DFT results

Formula; Space group; Case; Theory; Result
Fe6CoSi; P4/mmm; -; r2SCAN+rVV10; "N(E) within ~0.4 eV of EF 0.546 states/eV per atom; spin polarisation in the vicinity of the Fermi level -37.52 %; largest single-site spin moment (m_max) 2.669 μB"
Nb3Mo; Fm-3m; vanadium incorporated on the Mo sublattice, 1/8 substitution; AM05; N(E) within ~0.4 eV of EF 1.160 states/eV per atom
Ta3Mo2; R-3m; Ti_Ta center (next to 7 Mo and 7 Ta), 1/21 substitution; HSE06 hybrid DFT; N(E) within ~0.4 eV of EF 0.653 states/eV per atom
KOsOBr4; -; sheet; optB86b-vdW; N(E) within ~0.4 eV of EF 0.721 states/eV per atom
indium monotelluride-II; -; neutral In_Te center, 32-atom simulation cell; DFT-LDA; N(E) within ~0.4 eV of EF 0.414 states/eV per atom
Ni11AsSi4; P4/mmm; dopant pair: middle; HSE06 hybrid DFT; N(E) within ~0.4 eV of EF 0.454 states/eV per atom
YAl6; P4/nbm; -; optB88-vdW; N(E) within ~0.4 eV of EF 0.282 states/eV per atom
CaAg2; Imma; Hf substituting for Ca, 1 in 8; GGA-PBEsol; N(E) within ~0.4 eV of EF 0.506 states/eV per atom
Pd2CuIn; P4/mmm; neutral v_Cu center, 32-atom simulation cell; GGA-PBEsol; N(E) within ~0.4 eV of EF 0.266 states/eV per atom
Sr2Ga3; C2/c; Al_Ga center (site 3 of 3), 1/18 substitution; DFT-LDA; N(E) within ~0.4 eV of EF 0.592 states/eV per atom
Ni2TlSe2; I4/mmm; neutral Se_Ni center, 25-atom simulation cell; GGA-PBEsol; N(E) within ~0.4 eV of EF 0.779 states/eV per atom
Y2IrNi3; R-3m; Co substituting for Ir, 1 in 4; GGA-PBEsol; "N(E) within ~0.4 eV of EF 0.849 states/eV per atom; spin polarisation in the vicinity of the Fermi level -3.12 %; total magnetization of the cell 0.515 μB; largest single-site spin moment (m_max) 0.241 μB"